[optB88-vdW//rev-vdW-DF2] cyclo[C(CHCH3)CHCHCHCHCH](ads) + O(ads) → cyclo[C(CHCH2)CHCHCHCHCH](ads) + OH(ads) on Ru(10-11) (remark: the same calculation in rev-vdW-DF2 missed its lab check): activation barrier with respect to the separately adsorbed reactants = 1.33 eV
[r2SCAN+rVV10//rev-vdW-DF2] reaction Mo((CH3)3CN)2Cl2* + Zn* → Mo((CH3)3CN)2Cl* + ZnCl* on Mo(110) (remark: the same calculation in rev-vdW-DF2 missed its lab check): activation barrier with respect to the separately adsorbed reactants = 0.60 eV
[rev-vdW-DF2] hfac* + H2O* → Hhfac* + OH* on Rh(111), Hhfac: hexafluoroacetylacetone (enol), hfac: hexafluoroacetylacetonate (remark: this method missed its lab check; the saddle is mainly another motion than the bond's breaking): activation barrier with respect to the separately adsorbed reactants = 0.17 eV
[optB88-vdW//rev-vdW-DF2] the reaction Ir(CH2CHCHCH2)(Cp)* + O* → Ir(CH2CHCHCH2)* + cyclo[CH(O)CHCHCHCH]* on Ir(211) (remark: the same calculation in rev-vdW-DF2 missed its lab check; the barrier may be far too high, as the path may not begin at the reactant's lowest pose; DFT didn't follow the whole path): activation barrier with respect to the separately adsorbed reactants = 3.70 eV